DFT results

We ran PBE on ScZrCu2Si4 (P4mm, #99) and found that its calculated band gap is 0.0 eV.